r²SCAN+rVV10 predicts that a C atom (in C9H17HfN2; bonded to 3 H and N; one of 4 alike) of the adsorbed product of the step HfCp(NMe2)3 → Hf(C5H5)(NMe2)2* + NMe2* on bare monoclinic HfO2(-111) (coverage 0.76 per nm²) (remark: the product may have lower forms) has a minimum C–H bond length of 1.09 angstrom, a max. C-H bond distance of 1.10 angstrom, a r(C-N) of 1.47 angstrom and a height along the surface normal, measured from the adsorbate-free slab's topmost heavy atom of 2.1 angstrom.
r²SCAN+rVV10 gives a C atom (in CH3; bonded to 3 H, and to Si and Ti of the surface) of reacted GaMe3 (split into C2H6Ga (on Si and Ti) and CH3 (on Si and Ti)) on bare C54-TiSi2(001) (coverage 0.64 per nm²) (remark: the thin slab distorts; the surface is metastable, as it has a lower form; other products may be lower) a minimum C–H bond length of 1.09 angstrom, a max. C-H bond distance of 1.12 angstrom, an adsorbate–surface C–Si bond length of 1.95 angstrom, an adsorbate–surface C–Ti bond length of 2.70 angstrom and a height along the surface normal, measured from the adsorbate-free slab's topmost heavy atom of 2.0 angstrom.